DFT results

According to PBEsol, the Ru5Pt(11-20) surface [P-6m2, hexagonal] (6.8 Å thick) has a density of states within about 0.2 eV of the Fermi level of 1.351 states/eV per atom. According to r²SCAN+rVV10, a neutral copper interstitial in NaSnGaF6 [P312, trigonal] (27 atoms/cell) (remark: doubtful) has a calculated widest gap near the Fermi level of 1.919 eV. According to AM05, a vanadium-on-manganese substitution in beta-Mn3Al9Si (1-in-6 replacement) (remark: doubtful: the moment doesn't fit the electron count, so bands are partly filled on this k-mesh) has a net spin moment of the cell of 3.36 μB and a largest spin moment on one atom of 1.058 μB. At the PBEsol level, Cs3ScF6 [Fm-3m] shows a volume of 21.8 Å³ per atom. According to r2SCAN, a (101)-oriented slab of LaOBr (lanthanum oxybromide) (ca. 14 Å thick, outermost lanthanum exchanged for antimony) has an electron affinity of 3.08 eV. At the SevenNet-0 (machine-learned potential) level, a neutral chromium-on-tantalum antisite (site 2 of 3) in Ta3Nb2CrC6 [P3m1, trigonal] (relative to the pure elements, supercell of 48 atoms) shows a formation energy of 1.76 eV. At the PBEsol level, the NbWO4(110) surface [I41md, tetragonal] (7.3 Å thick) shows a work function of 4.88 eV. According to optB88-vdW, the NbPtAu(010) surface [Cmcm, orthorhombic] (14.9 Å thick) has a density of states within about 0.2 eV of the Fermi level of 0.695 states/eV per atom. According to PET-OMAD-S (machine-learned potential), Tl2ZrSe3 [P21/m, monoclinic] (remark: without LO-TO splitting) has a highest zone-center phonon of 220 cm⁻¹. According to PBEsol, ThAsS [P4/nmm, tetragonal] has a volume of 21.7 Å³ per atom. According to PBEsol, MnRuRhGe [F-43m] has a magnetic moment of 1.01 μB per atom. At the BEEF-vdW level, the stannite-type Cu2HgSiTe4(100) surface (15.2 Å thick) shows an electron affinity of 4.90 eV. At the BLYP level, the ordered PbSe0.5Te0.5(100) surface [I41/amd, tetragonal] (15.7 Å thick) shows an electron affinity of 3.56 eV. At the LDA level, the TiV5(100) surface [Cmmm, orthorhombic] (6.4 Å thick) shows a density of states within about 0.2 eV of the Fermi level of 1.722 states/eV per atom. According to r2SCAN, a copper-on-palladium substitution in Pd4NiAlP [P4/mmm, tetragonal] (1-in-16 replacement) has a density of states within about 0.4 eV of the Fermi level of 0.270 states/eV per atom. According to PET-MAD-S 1.6 (machine-learned potential), In6NSbP2As2 [Cm, monoclinic] has a formation energy of -0.18 eV per atom.